With r2SCAN+rVV10, we obtain for Pb2As2Po5 (P-3m1) a mean Bader basin volume (Pb) of 28.9 Å³, a mean Bader basin volume (As) of 23.9 Å³ and a mean Bader basin volume (Po) of 37.3 Å³. Calculations on Y3ZrSb4 (P2/c) with r2SCAN+rVV10 yield a band centre from the Fermi level (filled shells, Sb 5p) of -2.90 eV. Calculations on Bi3IrO7 (P-1) with DFT-r2SCAN yield a bulk over shear modulus of 1.63, a longitudinal sound speed of 4.07 km/s, a transverse sound speed of 2.36 km/s, a mean sound speed of 2.62 km/s, a Debye temperature of 320 K and a minimum lattice thermal conductivity of 0.82 W/(m K). Calculations on Ba3SrCl4F4 (P4mm) with DFT-HSE06 yield a theoretical least direct gap of 6.75 eV and a theoretical band gap with spin-orbit coupling of 6.70 eV. Calculations on Y6Al2Sn (Immm) with DFT-r2SCAN yield a states at the Fermi level of 0.67 per eV per atom. Calculations on CaYSc (C2/m) with DFT-r2SCAN yield a largest spin moment within a sphere of 0.22 μB. Calculations on Ni4Rh2Cu3 (C2/m) with DFT-r2SCAN yield a magnetisation of 0.52 T and a spin polarisation at Fermi level of -67 %. With r2SCAN+rVV10, we obtain for CdSn3I6Br2 (C2/m) an energy of formation of -0.60 eV/atom.